{"compound": "rutile TiO2–GeO2 with (100) superlattice ordering", "system": "5 and 1 cation planes in turn, stress-free", "method": "r2SCAN+rVV10", "remark": "not checked against measurements", "energy with respect to 0.833 rutile TiO2 + 0.167 rutile GeO2 [meV per formula unit]": 7.9}